Computed values

åkermanite-type Sr₂CoSi₂O₇ by r²SCAN+U → theoretical smallest direct gap 3.76 eV
Sr₂YCu₂NbO₈ (P4/mmm) by r²SCAN+U → theoretical smallest direct gap 1.71 eV
C40 CrSi2 (P6222) by r²SCANh → theoretical smallest direct gap 1.48 eV, crystal density 5.24 g/cm3, ΔE vs. competing phases 34 meV atom⁻¹ [experimental value: smallest direct gap 0.67 eV (optical absorption), density 4910 kg/m³ (C40)]
BaTi₅O₁₁ (P2₁/c) by HSE → theoretical smallest direct gap 4.27 eV, bandgap calculated with spin–orbit coupling (SOC) 4.27 eV
TaNbO₄ (I4₁) by HSE → theoretical smallest direct gap 1.50 eV
MgCd4Se5 (I-4) by HSE → theoretical smallest direct gap 1.89 eV, bandgap calculated with spin–orbit coupling (SOC) 1.75 eV, crystal density 5.08 g/cm3, ΔE vs. competing phases 2 meV atom⁻¹
Na₃LaO₃ (Pm-3m) by HSE → theoretical smallest direct gap 2.32 eV
CuInW₂O₈ (C2/c) by HSE → theoretical smallest direct gap 1.75 eV
α-TiNI (Pmmn) by HSE → theoretical smallest direct gap 0.54 eV, bandgap calculated with spin–orbit coupling (SOC) 0.47 eV
rhombohedral Sb2Te3 (R-3m) by HSE → theoretical smallest direct gap 0.26 eV, bandgap calculated with spin–orbit coupling (SOC) 0.18 eV [experimental value: band gap 0.3 eV (300 K)]
Cu₂ZnGeSeS₃ (Cm) by HSE → theoretical smallest direct gap 1.44 eV
Mn₂Ti₃O₈ (C2/m) by HSE → theoretical smallest direct gap 3.18 eV, crystal density 4.33 g/cm3, ΔE vs. competing phases 30 meV atom⁻¹
Pb₄SeBr₆ (Cm) by HSE → theoretical smallest direct gap 2.74 eV [experimental value: Pb4SeBr6 (Imm2): optical gap 1.6 eV (single crystal, 298 K, approximate value, reflectance)]
Zn2GeSiN4 (P21) by HSE → theoretical smallest direct gap 4.16 eV, bandgap calculated with spin–orbit coupling (SOC) 4.16 eV
I₃Br (P-1) by HSE → theoretical smallest direct gap 2.33 eV, bandgap calculated with spin–orbit coupling (SOC) 2.01 eV
Ba₂LaBiO₆ (C2/m) by HSE → theoretical smallest direct gap 3.79 eV [experimental value: optical gap 1.77 eV (monoclinic double perovskite, powder, diffuse reflectance)]